Computed values

* Ge(111), with one H on each top Ge atom, etch step (*Ge)SiI3 + HF(g) → *GeH + SiI3F(g) (HF breaking the last Si-Ge back bond), 1.25 nm² cell: r²SCAN+rVV10 change in the cell's outward dipole (at the transition state, from the surface before the step) -0.21 e Å, Hirshfeld charge of the reacting Ge atom (at the transition state) 0.01 e, Hirshfeld charge of the reacting Si atom (at the transition state) 0.21 e, Hirshfeld charge of the reacting F atom (at the transition state) -0.13 e, Hirshfeld charge of the reacting H atom (at the transition state) 0.03 e, change in the cell's outward dipole (after the step, with any gaseous product gone, from the surface before the step) 0.15 e Å
* gaseous ZnHBr, name: bromohydridozinc: binary-encounter-Bethe (BEB) theory on G0W0 levels//ωB97X-D3(BJ) (remark: not checked against measurements) electron energy at the peak of the ionization cross section 68 eV